{"formula": "AlBr⁺ + I + 2e⁻ channel in electron ionization of gaseous AlBrI", "xc": "B2GP-PLYP-D3(BJ)//ωB97X-D3(BJ)", "remark": "not checked against measurements", "thermochemical threshold energy at 0 K [eV]": 10.59}
{"formula": "the gas-phase dissociative electron attachment e⁻ + CH2FCN → CHFCN⁻ + H", "case": "parent molecule: fluoroacetonitrile", "xc": "B2GP-PLYP-D3(BJ)//ωB97X-D3(BJ)", "remark": "not checked against measurements", "thermochemical threshold energy at 0 K [eV]": 2.33}